Calculated properties

1. monoclinic (P21/c) HfO2 with Ce on 6.25% of the cation sites, clamped to the polar phase's (111) plane at -2% biaxial strain, in its own lowest orientation, one quasi-random Hf30Ce2O64 cell: HSE06 on r2SCAN+rVV10 geometries (remark: not checked against measurements; the monoclinic phase is strongly distorted) theoretical E_gap (counting any defect levels) 4.2 eV
2. zincblende Al0.75Sc0.25N with 8.33% La cation substitution, stress-free, Al32Sc12La4N48 SQS supercell, one configuration: r²SCAN (remark: the same calculation in HSE06 missed its lab check) theoretical E_gap (counting any defect levels) 2.8 eV
3. calcium- and vanadium-codoped wurtzite AlN, with 4.17% and 2.08% of cation sites occupied, respectively, stress-free, Al45Ca2VN48 SQS supercell, one configuration: HSE06 (remark: this method missed its lab check) theoretical E_gap (counting any defect levels) 2.7 eV
4. rutile TiO2 supercell (8 formula units) containing 1 interstitial H plus 1 Al substituting for Ti, most stable configuration found, (101)-oriented film pseudomorphic on SnO2, P1 symmetry: DD-PBE0 on r2SCAN+rVV10 geometries (remark: not checked against measurements; for one orientation of the dopants) theoretical E_gap 3.8 eV
5. single NbOBr2 sheet adopting the NbOI2 crystal structure, subjected to -2% biaxial strain, after structural optimization of a polar input geometry: r²SCAN (remark: not checked against measurements; it has no polar well) theoretical E_gap 1.1 eV
6. polar orthorhombic (Pca21) ZrO2 with Ti on 6.25% of the cation sites, (001) film at +3% biaxial strain, one quasi-random Zr30Ti2O64 cell: HSE06 on r2SCAN+rVV10 geometries (remark: not checked against measurements) theoretical E_gap (counting any defect levels) 4.8 eV
7. polar orthorhombic (Pca21) ZrO2 with Ba on 3.12% of the cation sites and compensating vacancies on 1.56% of the O sites, clamped to the polar phase's (001) plane at +2% biaxial strain, in its own lowest orientation, one quasi-random Zr31BaO63 cell: HSE06 on r2SCAN+rVV10 geometries (remark: not checked against measurements) theoretical E_gap (counting any defect levels) 5.3 eV
8. germanium-doped tetragonal-phase Hf0.25Zr0.75O2 (P42/nmc), doping level 6.25% of cation sites, stress-free, Zr23Hf7Ge2O64 SQS supercell, one configuration: r2SCAN+rVV10 (remark: not checked against measurements) theoretical E_gap (counting any defect levels) 4.7 eV
9. antipolar Pbca-Hf0.5Zr0.5O2 with 6.25% of the host cations replaced by aluminum and 6.25% by tantalum, stress-free, Hf14Zr14Al2Ta2O64 SQS supercell, one configuration: HSE06 on r2SCAN+rVV10 geometries (remark: not checked against measurements) theoretical E_gap (counting any defect levels) 5.3 eV
10. rock-salt AlN co-doped with 4.17 at.% Mg and 4.17 at.% Hf (cation basis), stress-free, Al44Mg2Hf2N48 SQS supercell, one configuration: r2SCAN+rVV10 (remark: the same calculation in HSE06 missed its lab check) theoretical E_gap (counting any defect levels) 3.5 eV
11. cerium-doped tetragonal-phase ZrO2 (P42/nmc), doping level 3.12% of cation sites, stress-free, Zr31CeO64 SQS supercell, one configuration: HSE06 on r2SCAN+rVV10 geometries (remark: not checked against measurements) theoretical E_gap (counting any defect levels) 4.3 eV
12. polar orthorhombic (Pca21) ZrO2 with Ca on 3.12% of the cation sites and compensating vacancies on 1.56% of the O sites, (111) film at -2% biaxial strain, one quasi-random Zr31CaO63 cell, uniform polarization reversal through the tetragonal structure: HSE06 on r2SCAN+rVV10 geometries theoretical E_gap (at the transition state) 5.2 eV
13. polar orthorhombic (Pca21) ZrO2 with Cr on 12.5% of the cation sites and compensating vacancies on 3.12% of the O sites, zero pressure, single Zr28Cr4O62 SQS realization, uniform (no nucleation or domain walls) switching through the tetragonal phase: HSE06 on r2SCAN+rVV10 geometries (remark: the tetragonal structure is distorted) theoretical E_gap (at the transition state) 4.1 eV
14. rutile TiO2 supercell (8 formula units) containing 1 interstitial H plus 1 B substituting for Ti, relaxed to zero stress, lowest-energy configuration sampled, SG P1: HSE06 on r2SCAN+rVV10 geometries (remark: not checked against measurements) theoretical E_gap 3.7 eV
15. polar orthorhombic (Pca21) HfO2 with Yb on 6.25% of the cation sites and compensating vacancies on 1.56% of the O sites, zero pressure, single Hf30Yb2O63 SQS realization, uniform (no nucleation or domain walls) switching through the tetragonal phase: HSE06 on r2SCAN+rVV10 geometries (remark: the tetragonal structure is distorted; 4f levels left out) theoretical E_gap (at the transition state) 5.6 eV
16. calcium- and zirconium-codoped wurtzite AlN, with 8.33% and 8.33% of cation sites occupied, respectively, (0001) layer biaxially strained by -3%, one Al40Ca4Zr4N48 quasirandom cell, no configurational averaging: HSE06 on r2SCAN+rVV10 geometries (remark: this method missed its lab check) theoretical E_gap (counting any defect levels) 3.4 eV
17. rocksalt Al0.67Sc0.33N co-doped with 2.08% Ti on the cation sublattice and 2.08% C on the anion sublattice, stress-free, Al31Sc16TiCN47 SQS supercell, one configuration: r²SCAN (remark: the same calculation in HSE06 missed its lab check) theoretical E_gap (counting any defect levels) 1.3 eV
18. wurtzite AlN doped with 50% Sc on the cation sites, with the dopants aligned in continuous columns along the c axis, fully relaxed Al24Sc24N48 supercell: HSE06 (remark: this method missed its lab check) theoretical E_gap (counting any defect levels) 3.9 eV
19. perovskite SrTiO3 with 1 La for Sr and 1 Al for Ti in 4 formula units, lowest arrangement found, (001) film at -2% biaxial strain, space group P2: DD-PBE0 on r2SCAN+rVV10 geometries (remark: not checked against measurements; for one orientation of the dopants) theoretical E_gap 3.6 eV
20. Pca2₁ HfO2 with 12.5% Ta on cation sites and 6.25% N on anion sites, stress-free, Hf28Ta4O60N4 SQS supercell, one configuration: r²SCAN (remark: not checked against measurements) theoretical E_gap (counting any defect levels) 3.5 eV
21. sphalerite-type GaN with Zn and Hf occupying 16.7% and 16.7% of the cation sublattice, respectively, stress-free, Ga32Zn8Hf8N48 SQS supercell, one configuration: HSE06 on r2SCAN+rVV10 geometries (remark: this method missed its lab check) theoretical E_gap (counting any defect levels) 2.8 eV
22. 4L-MoS2 in the AbA-BcB-CbC-BaB configuration, stacking notation starts at the bottom, capitals mark anions: HSE06 on r2SCAN+rVV10 geometries (remark: not checked against measurements) theoretical E_gap 1.5 eV
23. antipolar orthorhombic (Pbca) HfO2 with Y on 3.12% of the cation sites, Gd on 3.12% of the cation sites and compensating vacancies on 1.56% of the O sites, stress-free, one quasi-random Hf30YGdO63 cell: HSE06 on r2SCAN+rVV10 geometries (remark: not checked against measurements; 4f levels left out) theoretical E_gap (counting any defect levels) 5.0 eV
24. antipolar Pbca-HfO2 with 6.25% of the host cations replaced by yttrium and 6.25% by tantalum, stress-free, Hf28Y2Ta2O64 SQS supercell, one configuration: r2SCAN+rVV10 (remark: not checked against measurements) theoretical E_gap (counting any defect levels) 4.2 eV
25. magnesium- and titanium-codoped wurtzite Al0.67Sc0.33N, with 8.33% and 8.33% of cation sites occupied, respectively, no applied stress, one quasirandom Al24Sc16Ti4Mg4N48 supercell, lowest-energy route found for polarity inversion of 48 f.u., path unconstrained: HSE06 on r2SCAN+rVV10 geometries theoretical E_gap (at the transition state) 2.3 eV
26. polar orthorhombic (Pca21) HfO2 with Gd on 3.12% of the cation sites and Ta on 3.12% of the cation sites, zero pressure, single Hf30GdTaO64 SQS realization, uniform (no nucleation or domain walls) switching through the tetragonal phase: HSE06 on r2SCAN+rVV10 geometries (remark: 4f levels left out) theoretical E_gap (at the transition state) 5.7 eV
27. P21/c monoclinic phase of ZrO2 with Ge dopants occupying 6.25% of cation sites, +2% biaxial strain relative to the polar phase's (001) plane, lowest-energy orientation for this phase, one Zr30Ge2O64 SQS cell: r²SCAN (remark: not checked against measurements) theoretical E_gap (counting any defect levels) 4.2 eV
28. polar o-HfO2 (Pca21) with 12.5% Y on the cation sublattice, 3.12% compensating vacancies on the O sublattice and sequential dopant filling of neighboring cation planes normal to the a axis, polarization flipped uniformly in a stress-free Hf28Y4O62 cell, polar layers and nonpolar spacers trading roles: HSE06 on r2SCAN+rVV10 geometries theoretical E_gap (at the transition state) 5.7 eV
29. monoclinic polymorph of HfO2 (space group P21/c), in-plane cell vectors of the polar phase's (011) plane scaled by -2% biaxial strain, own orientation of lowest energy: r2SCAN+rVV10 (remark: not checked against measurements) theoretical E_gap 4.8 eV
30. layered h-AlN (constrained flat) with 41.7% Sc on the cation sublattice and the dopants restricted to every other c-plane, fully relaxed Al28Sc20N48 supercell: r²SCAN (remark: the same calculation in HSE06 missed its lab check) theoretical E_gap (counting any defect levels) 2.4 eV
31. rutile TiO2, (110) film strained 50% of the way to the lattice of SnO2, space group Ima2: HSE06 on r2SCAN+rVV10 geometries (remark: not checked against measurements) theoretical E_gap 3.5 eV
32. B-doped AlN in the planar-constrained layered hexagonal phase (8.33% cation substitution, dopants sequentially filling neighboring (0001) planes), fully relaxed Al44B4N48 supercell: r²SCAN (remark: the same calculation in HSE06 missed its lab check) theoretical E_gap (counting any defect levels) 3.5 eV